Computed values

With HSE, we obtain for the (H_i–Y_Zr) defect complex in monoclinic zirconia in P21/c (charge +1, spin 1/2, about C1 symmetry, nucleus: O with 2 Zr at 2.03 to 2.10 Å and 1 Y at 2.16 Å, 2.74 Å from the atom with the most spin) (remark: a lower, rearranged state exists) a ¹⁷O A-tensor eigenvalue of smallest magnitude of 0.07 MHz, an oxygen-17 hyperfine interaction tensor eigenvalue with the middle absolute value of 0.22 MHz, a ¹⁷O A-tensor eigenvalue of largest magnitude of -7.32 MHz and a core-polarisation term of the isotropic ¹⁷O HFCC of 1.87 MHz. Calculations on C on Al's site next to Ge on Al's site in alpha-Al2O3 in R-3c (charge -1, spin 1/2, about C3 symmetry, nucleus: O with 4 Al at 1.89 to 2.00 Å, 2.67 Å from the atom with the most spin, mean of 3 alike) with HSE (remark: this charge is never the stable one) yield a ¹⁷O A-tensor eigenvalue of smallest magnitude of -30.1 MHz, an oxygen-17 hyperfine interaction tensor eigenvalue with the middle absolute value of -30.2 MHz, a ¹⁷O A-tensor eigenvalue of largest magnitude of -49.4 MHz and a core-polarisation term of the isotropic ¹⁷O HFCC of 4.48 MHz. With HSE, we obtain for the (Zr_Hf–Ti_Hf) defect complex in ferroelectric orthorhombic hafnium oxide (charge -1, spin 1/2, about C1 symmetry, nucleus: O with 3 Hf at 2.09 to 2.20 Å and 1 Ti at 2.18 Å, 2.18 Å from the atom with the most spin) (remark: the electron may be partly the host's own) a ¹⁷O A-tensor eigenvalue of smallest magnitude of -2.27 MHz, an oxygen-17 hyperfine interaction tensor eigenvalue with the middle absolute value of 3.42 MHz, a ¹⁷O A-tensor eigenvalue of largest magnitude of 4.31 MHz and a core-polarisation term of the isotropic ¹⁷O HFCC of 0.30 MHz.